Calculated properties

DFT (PBEsol) predicts that Si at the Σ13 (431)[-111] symmetric tilt grain boundary in bcc Mo (0.99 solute atoms per nm²) (remark: the same calculation in r2SCAN missed its lab check) has a ΔE_seg of the lowest-energy segregation site vs. the most stable bulk Mo site (negative = favourable) of -0.70 eV.